According to r²SCAN, an In atom (bonded to 5 O and 1 H; to 5 O without the defect; 2.25 Å from the defect) at an O vacancy holding one H (charge +1; as H on metal; the missing O was bonded to 2 Ga and 1 Zn; nearest metals Zn at 2.0 Å, Ga at 2.5 Å, Ga at 3.3 Å, In at 3.6 Å and In at 3.7 Å) in low-density a-InGaZnO$_4$ (ρ = 4.75 g/cm³) (remark: not checked against measurements; a learned potential made the glass; includes a lasting rearrangement of the glass; without the cell's charged background, about 0.2 eV higher per unit of positive charge; with the core hole its sign may differ) has an In 1s binding energy shift in the initial-state approximation, relative to the In mean in the pristine film of 0.19 eV and an initial-state In 1s core-level binding energy shift relative to the same atom in the defect-free structure of -0.53 eV. At the r²SCAN+rVV10//rev-vdW-DF2 level, Mo(NH)Cl$_4$* → Mo(NH)Cl$_3$* + Cl* on the Mo/N-terminated β-Mo$_2$N(001) surface (remark: this method puts whole depositions too far uphill; the program warned about an electronic state) shows a reaction energy with each species adsorbed separately of -0.76 eV. At the transition-state theory on ωB97M-V//r²SCAN+rVV10 level, the ligand transfer F* + NbCl5 → Cl* + NbFCl4, which hands Cl to a top Zn atom (originally bonded to 4 F and 1 O) on fluorinated w-ZnO(10$\bar{1}$0) (11.9 F/nm²) (surface unit cell of 1.34 nm²) (remark: r2SCAN+rVV10 missed its lab check on barriers; a higher saddle may lie on the way; a ligand has nearly transferred in the adsorbed state; a lower path may exist; much of the barrier may be the way back from a partly reacted state; the products lie above the transition state; the surface is metastable, as it has a lower form) shows a lg(k/s⁻¹) at 150 °C, reactant already adsorbed of 9.6, a lg(k/s⁻¹) at 250 °C, reactant already adsorbed of 10.2 and a lg(k/s⁻¹) at 350 °C, reactant already adsorbed of 10.6. At the r²SCAN+rVV10 level, an F atom (bonded to Ir of the surface; one of 2 alike) of reacted SF4 (split into F2OS (with O from the slab, on Ir) and 2 × F (on Ir)) on Ir(111)-(2×2) with 0.25 ML of O in fcc sites (surface concentration Γ = 0.98 nm⁻²) (remark: other products may be lower) shows a F(adsorbate)-Ir(surface) bond distance of 1.95 Å and a height relative to the topmost heavy atom of the surface before adsorption of 0.7 Å. According to scalar-relativistic r²SCAN, an isolated neutral Cr–Sb atom pair (energetically most favorable electronic state identified) has a highest occupied molecular orbital (HOMO) energy at r = 1.3 Å of -4.42 eV, a highest occupied molecular orbital (HOMO) energy at r = 1.4 Å of -4.15 eV, a highest occupied molecular orbital (HOMO) energy at r = 1.5 Å of -3.93 eV, a highest occupied molecular orbital (HOMO) energy at r = 1.6 Å of -4.18 eV, a highest occupied molecular orbital (HOMO) energy at r = 1.8 Å of -4.60 eV and a highest occupied molecular orbital (HOMO) energy at r = 2 Å of -5.02 eV. At the RPBE//r²SCAN+rVV10 level, the reaction HCl(g) → HCl(surface, split or whole) on initially bare amorphous Al2O3, after adsorbing 9.9 HCl per nm² (1.11 nm² cell) (remark: not checked against measurements; a rebuilt layer, which a real surface needn't reach; one patch of a glass that a learned potential made) shows an average reaction energy from zero to this coverage of -0.63 eV and a mean energy of reaction for raising the coverage from 7.2 per nm² to this value of -0.09 eV. At the one-shot HSE06 on r²SCAN+rVV10 orbitals and geometries level, a free-standing (-111) film of 2 cation layers cut from monoclinic (P21/c) ZrO2 (with 4 × (O replaced by 2 F) on each face per 44 Å² cell) (remark: this method missed its lab check; it may have no barrier to the lower form; only metastable; the k-mesh can miss a band edge) shows an ionization energy from the bulk VBM at the surface with the higher vacuum level of 10.51 eV and an ionization energy from the bulk VBM at the surface with the lower vacuum level of 10.45 eV. According to rev-vdW-DF2, the reaction CpH* → (Cp)* + H* on Si-terminated PtSi(011) (axes b < a < c) (remark: a much lower path may exist) has a d(C–H) at the transition state for the bond being cleaved of 1.36 Å, a magnitude of the TS imaginary frequency with the slab atoms held fixed of 689 cm⁻¹, a net Bader charge of the adsorbate at the transition state of -0.78 e and a ΔE$_{ZPE}$‡ for the forward reaction of -0.17 eV. At the CCSD(T)//ωB97X-D3(BJ) level, the reaction Si(SiH$_3$)F(g) + e⁻ → Si(SiH$_3$)⁺(g) + F⁻(g) + e⁻ (remark: not checked against measurements) shows a minimum energy thermochemically required for the reaction at 0 K of 10.27 eV. According to RPBE//rev-vdW-DF2, the surface step CH$_2$C(C)CH$_2$* + O* → CH$_2$C(C)CH* + OH* on the (10$\bar{1}$5) face of ruthenium has a ΔE‡ from the separately adsorbed reactants of 2.14 eV. At the r²SCAN level, host O atom near the interface of a-SiO$_2$ on a-InGaZnO$_4$ (model 2) (3.4 Å into the amorphous InGaZnO4 from interface 2, total charge +1, reaction: O-H → H on another O, sought towards the channel's middle) (remark: one path at one site in one model; the products have a lower arrangement; only H's modes are counted; not checked against measurements) shows a ZPE correction to the forward barrier (H) of -0.146 eV, a zero-point energy correction to the forward activation energy, with deuterium of -0.103 eV, a zero-point energy correction to the reverse barrier for hydrogen of -0.134 eV, a ΔZPE of the reverse barrier with deuterium of -0.095 eV, a reaction-energy shift from zero-point motion for ¹H of -0.012 eV and a zero-point vibrational energy (ZPVE) correction to the energy of reaction, deuterium case of -0.009 eV. At the r²SCAN ΔSCF on r²SCAN+rVV10 geometries level, an N atom (bonded to H and 2 C, and to Al of the surface; donating an H bond to N) of intact adsorbed HNMe2 on bare AlN(10-10) (coverage 1.08 per nm²) (remark: its lab check passed, but had no case like this) shows a N 1s BE (vs. E$_{vac}$ of the adsorbate-free surface, one-point calibration to experiment) of 405.29 eV, a N 1s chemical shift referenced to the substrate's own N 1s line of 4.18 eV, an initial-state part of BE(N 1s) − BE(substrate N 1s) of 3.15 eV and a final-state component of the N 1s CLS (referenced to the substrate line) of 1.03 eV.